amorphous SiO2 with 4.1 OH per nm², band of the Si-O stretch of OH bonded to Si (the 2nd highest in wavenumber of 3 such; one mode per cell) at the reacting site after the step (O)2Hf(NEtMe)2* + H2O → (O)2Hf(NEtMe)(OH)* + HNEtMe (earlier: Hf(NEtMe)4 binds at O-H and loses NEtMe as HNEtMe, then the grafted group loses NEtMe as HNEtMe to another O-H), 1.5 nm² cell by GGA-PBEsol (remark: such values missed their lab check in r2SCAN+rVV10; one small patch, and a learned potential made the glass; the product may have lower forms) -> harmonic frequency 1003 cm⁻¹